Computed values

Crystal; Symmetry; Theory; Result
tetragonal RhTi(211); P4/mmm, tetragonal; r²SCAN; γ_surf 2.1 J/m2
hexagonal calcium monophosphide (CaP); P6̄2m, hexagonal; r²SCAN; "G 36 GPa; Young's modulus E 90 GPa"